Computed values

Compound & Symmetry & Functional & Effective hole mass along a direction 12° from the a axis [m0] & Hole effective mass at 12° from the normal to the ab plane [m0] & Hole effective mass at 21° from the normal to the ac plane [m0] \\
\hline
CrVO₃ & P1̄ & r2SCAN+U & 6.8 & 17 & 47 \\